Simulation summary

| formula | space group | theory | result |
|---|---|---|---|
| HfZrC | P3m1 | DFT-r2SCAN | mean atomic volume 17 Å³/atom |
| Y6SbP2S3 | C2/m | DFT-r2SCAN | wavelength of the reflectance dip 660 nm; dip reflectance 12 % |
| Tl2Cu3PdF12 | C2 | r2SCAN+U | magnetic moment 0.0 μB per atom |
| In2TiF6 | P-3m1 | r2SCAN+U shifted to the HSE06 gap | n∞ 1.93; high-frequency relative permittivity 3.71; refractive index at 589 nm 2.01; long-wavelength birefringence 0.070; refractive-index anisotropy at 589 nm 0.092; Abbe number 15 |
| Ca2LaMg | I4/mmm | DFT-r2SCAN | mean atomic volume 37 Å³/atom |
| Hf2ZrCu4Ge4 | Immm | DFT-HSE06 | calculated energy band gap 0.0 eV |
| Ac2CuP2O | C2/m | DFT-r2SCAN | actinium 6d occupation number per atom 1.6; VBM-referenced center of mass of the occupied Ac 6d partial DOS -3.53 eV; actinium 5f occupation number per atom 0.5; VBM-referenced center of mass of the occupied Ac 5f partial DOS -3.30 eV; copper 3d occupation number per atom 9.7; VBM-referenced center of mass of the occupied Cu 3d partial DOS -3.24 eV |
| Sr3TiRuO7 | I4mm | DFT-r2SCAN | volume scaling exponent of the magnetic moment 0.17; bulk modulus −V(∂P/∂V) 157 GPa |